Calculated properties

Task: estimate the r²SCAN+rVV10 result for the reaction Ge2H6(g) → GeH3* + GeH3* (dissociative adsorption; GeH3 goes to the Sn atom and GeH3 to the Ge atom) at the two atoms of one dimer (bare Ge and bare Sn) on otherwise H-covered Ge(001)-2×1 (2.56 nm² cell).
Answer: d(Ge–Sn) at the TS (bond formed) 2.98 Å, transition-state interatomic distance of the Ge–Ge bond made in the reaction 2.98 Å, TS bond length of the Ge–Ge bond that is cleaved 2.66 Å and lower bound on the imaginary vibrational wavenumber of the transition state 126 cm^-1